Task: estimate the GGA-PBEsol result for Sn3PbTe4 (#221).
Answer: shear modulus (VRH average) 30.23 GPa, Young's modulus E in the Hill approximation 74.87 GPa, largest normal-mode wavenumber at the simulation cell's Brillouin-zone center 96.27 cm-1, mixing energy relative to PbTe and SnTe in the Fm-3m structure 5.412 meV atom⁻¹, polycrystalline Poisson's ratio ν (Hill average) 0.238 and isotropic aggregate VP 3.524 km/s

Task: estimate the GGA-PBEsol result for NaLiN2O6 (#148).
Answer: shear modulus (VRH average) 19.82 GPa, Young's modulus E in the Hill approximation 50.25 GPa, largest normal-mode wavenumber at the simulation cell's Brillouin-zone center 1408 cm-1, mixing energy relative to NaNO3 and LiNO3 in the R-3c structure 1.148 meV atom⁻¹, polycrystalline Poisson's ratio ν (Hill average) 0.268 and isotropic aggregate VP 5.138 km/s

When Sb (A7, R-3m) at ambient pressure is measured, the shear modulus is 20.7 GPa. When Sb (R-3m) at ambient pressure is measured, the Young's modulus is 77.9 GPa (298 K), the C11 is 101.3 GPa (single crystal, 295 K) and the C12 is 34.5 GPa (single crystal, 295 K). When Sb (trigonal, R-3m) at ambient pressure is measured, the C13 is 27 GPa (single crystal, 298 K) and the C33 is 44.98 GPa (single crystal).
Q: What does GGA-PBEsol give for rhombohedral elemental antimony (#166) (under 0.5 GPa)?
A: The shear modulus (VRH average) is 29.41 GPa, the Young's modulus E in the Hill approximation is 73.13 GPa, the single-crystal elastic constant C11 is 102.7 GPa, the single-crystal elastic constant C12 is 30.12 GPa, the single-crystal elastic constant C13 is 30.73 GPa and the single-crystal elastic constant C33 is 56.02 GPa.

Q: What does SevenNet-0 (machine-learned potential) give for TiCuAl (F-43m)?
A: The shear modulus (VRH average) is 31.75 GPa, the Young's modulus E in the Hill approximation is 86.71 GPa, the single-crystal elastic constant C11 is 155.2 GPa, the single-crystal elastic constant C12 is 83.57 GPa, the single-crystal elastic constant C44 is 29.31 GPa and the polycrystalline Poisson's ratio ν (Hill average) is 0.365.